Simulation summary

At the r2SCAN+rVV10 level, SrAs4 (P41212) shows a K/μ of 3.17, a speed of sound (longitudinal) of 3.33 km s⁻¹, a transverse sound velocity of 1.57 km s⁻¹, an average acoustic velocity of 1.77 km s⁻¹, a characteristic Debye temperature Θ of 170 K and a lower limit of lattice thermal conductivity of 0.38 W m⁻¹ K⁻¹.
According to DFT-r2SCAN, Y3In5O12 (Ia-3d) has a K/μ of 2.46, a speed of sound (longitudinal) of 5.91 km s⁻¹, a transverse sound velocity of 3.03 km s⁻¹, an average acoustic velocity of 3.40 km s⁻¹, a characteristic Debye temperature Θ of 422 K and a lower limit of lattice thermal conductivity of 1.2 W m⁻¹ K⁻¹.
According to DFT-r2SCAN, LaMg2Rh (Cmcm) (remark: metallic, and in good metals electrons carry most of the heat) has a K/μ of 2.50, a speed of sound (longitudinal) of 3.93 km s⁻¹, a transverse sound velocity of 2.01 km s⁻¹, an average acoustic velocity of 2.25 km s⁻¹, a characteristic Debye temperature Θ of 235 K and a lower limit of lattice thermal conductivity of 0.54 W m⁻¹ K⁻¹.
According to r2SCAN+rVV10, Y8CS3 (R-3m) (remark: metallic, and in good metals electrons carry most of the heat) has a K/μ of 1.99, a speed of sound (longitudinal) of 4.85 km s⁻¹, a transverse sound velocity of 2.66 km s⁻¹, an average acoustic velocity of 2.97 km s⁻¹, a characteristic Debye temperature Θ of 301 K and a lower limit of lattice thermal conductivity of 0.66 W m⁻¹ K⁻¹.
According to DFT-r2SCAN, Zr4GeSi3 (Pm) (remark: metallic, and in good metals electrons carry most of the heat) has a K/μ of 1.55, a speed of sound (longitudinal) of 6.68 km s⁻¹, a transverse sound velocity of 3.93 km s⁻¹, an average acoustic velocity of 4.36 km s⁻¹, a characteristic Debye temperature Θ of 495 K and a lower limit of lattice thermal conductivity of 1.2 W m⁻¹ K⁻¹.
At the DFT-r2SCAN level, SrCo4B4 (P4_2/n) (remark: metallic, and in good metals electrons carry most of the heat) shows a K/μ of 1.72, a speed of sound (longitudinal) of 7.40 km s⁻¹, a transverse sound velocity of 4.24 km s⁻¹, an average acoustic velocity of 4.71 km s⁻¹, a characteristic Debye temperature Θ of 640 K and a lower limit of lattice thermal conductivity of 1.8 W m⁻¹ K⁻¹.
At the r2SCAN+rVV10 level, PbICl (Pnma) shows a K/μ of 2.08, a speed of sound (longitudinal) of 2.46 km s⁻¹, a transverse sound velocity of 1.33 km s⁻¹, an average acoustic velocity of 1.49 km s⁻¹, a characteristic Debye temperature Θ of 142 K and a lower limit of lattice thermal conductivity of 0.29 W m⁻¹ K⁻¹.
At the DFT-r2SCAN level, SrGa3Ge (I4mm) (remark: metallic, and in good metals electrons carry most of the heat) shows a K/μ of 2.59, a speed of sound (longitudinal) of 3.89 km s⁻¹, a transverse sound velocity of 1.97 km s⁻¹, an average acoustic velocity of 2.20 km s⁻¹, a characteristic Debye temperature Θ of 236 K and a lower limit of lattice thermal conductivity of 0.56 W m⁻¹ K⁻¹.
According to DFT-r2SCAN, Y2Ni4Ge3Si (P-4m2) (remark: metallic, and in good metals electrons carry most of the heat) has a K/μ of 2.27, a speed of sound (longitudinal) of 5.58 km s⁻¹, a transverse sound velocity of 2.94 km s⁻¹, an average acoustic velocity of 3.28 km s⁻¹, a characteristic Debye temperature Θ of 393 K and a lower limit of lattice thermal conductivity of 1.0 W m⁻¹ K⁻¹.
At the r2SCAN+rVV10 level, PtInTe4 (C2/m) (remark: metallic, and in good metals electrons carry most of the heat) shows a K/μ of 2.37, a speed of sound (longitudinal) of 3.11 km s⁻¹, a transverse sound velocity of 1.62 km s⁻¹, an average acoustic velocity of 1.81 km s⁻¹, a characteristic Debye temperature Θ of 178 K and a lower limit of lattice thermal conductivity of 0.39 W m⁻¹ K⁻¹.
At the DFT-r2SCAN level, Co3Si (Fm-3m) (remark: metallic, and in good metals electrons carry most of the heat) shows a K/μ of 2.20, a speed of sound (longitudinal) of 6.73 km s⁻¹, a transverse sound velocity of 3.58 km s⁻¹, an average acoustic velocity of 4.00 km s⁻¹, a characteristic Debye temperature Θ of 542 K and a lower limit of lattice thermal conductivity of 1.6 W m⁻¹ K⁻¹.
At the DFT-r2SCAN level, Sc3Pd4Al2 (P-3m1) (remark: metallic, and in good metals electrons carry most of the heat) shows a K/μ of 3.16, a speed of sound (longitudinal) of 4.96 km s⁻¹, a transverse sound velocity of 2.34 km s⁻¹, an average acoustic velocity of 2.63 km s⁻¹, a characteristic Debye temperature Θ of 307 K and a lower limit of lattice thermal conductivity of 0.82 W m⁻¹ K⁻¹.
According to DFT-r2SCAN, MoMnRh2 (I4/mmm) (remark: metallic, and in good metals electrons carry most of the heat) has a K/μ of 2.10, a speed of sound (longitudinal) of 5.84 km s⁻¹, a transverse sound velocity of 3.16 km s⁻¹, an average acoustic velocity of 3.52 km s⁻¹, a characteristic Debye temperature Θ of 434 K and a lower limit of lattice thermal conductivity of 1.2 W m⁻¹ K⁻¹.
At the r2SCAN+U level, Pb5Ti5O14 (P1) shows a K/μ of 1.80, a speed of sound (longitudinal) of 3.71 km s⁻¹, a transverse sound velocity of 2.10 km s⁻¹, an average acoustic velocity of 2.33 km s⁻¹, a characteristic Debye temperature Θ of 288 K and a lower limit of lattice thermal conductivity of 0.76 W m⁻¹ K⁻¹.
At the r2SCAN+U level, Mg2NbVO6 (R3) shows a K/μ of 2.35, a speed of sound (longitudinal) of 7.98 km s⁻¹, a transverse sound velocity of 4.16 km s⁻¹, an average acoustic velocity of 4.66 km s⁻¹, a characteristic Debye temperature Θ of 631 K and a lower limit of lattice thermal conductivity of 1.9 W m⁻¹ K⁻¹.
According to DFT-r2SCAN, CuSb(PO4)2 (P2_1/m) has a K/μ of 1.23, a speed of sound (longitudinal) of 4.46 km s⁻¹, a transverse sound velocity of 2.78 km s⁻¹, an average acoustic velocity of 3.07 km s⁻¹, a characteristic Debye temperature Θ of 395 K and a lower limit of lattice thermal conductivity of 1.0 W m⁻¹ K⁻¹.